Simulation summary

[DFT-HSE06] orthorhombic Ti3VC3(001) (space group #63), 4.3 Å thick film (remark: doubtful: it includes the strain energy of another functional's geometry): surface energy γ = 1.88 J/m²
[DFT-HSE06] tetragonal ordered LaP0.2Sb0.8(110) (space group #139), 12.7 Å thick film (remark: doubtful: it includes the strain energy of another functional's geometry): surface energy γ = 0.50 J/m²
[MACE-MPA-0 (machine-learned potential)] β-RbCrCl3(100) (space group #12), 18.0 Å thick film (remark: not the ground state): surface energy γ = 0.12 J/m²
[SevenNet-0 (machine-learned potential)] TiRuCoAl (space group F-43m), (110) surface, 10.4 Å film: surface energy γ = 1.89 J/m²